1. Mo (molybdenum) [Im-3m, No. 229], ordered Ca-for-Mo substitution (1 per 16 Mo sites), uncharged Mo₁₅Ca ordered cell, symmetry Pm-3m, pulled along [100] under uniaxial stress: r2SCAN meta-GGA length of the most stretched Mo–Mo bond at 12.5% tensile strain 3.762 Å, length of the most stretched Mo–Mo bond at 15% tensile strain 3.904 Å